Computed values

At the r2SCAN+rVV10 level, tetragonal (P42/nmc) ZrO2 with Sr on 6.25% of the cation sites and compensating vacancies on 3.12% of the O sites (stress-free, one quasi-random Zr30Sr2O62 cell) shows an effective CN of Sr of 7.8, a mean bond length around Sr of 2.461 Å, an effective CN of Zr of 6.7, a mean bond length around Zr of 2.156 Å, an effective CN of O of 3.4 and a mean bond length around O of 2.165 Å.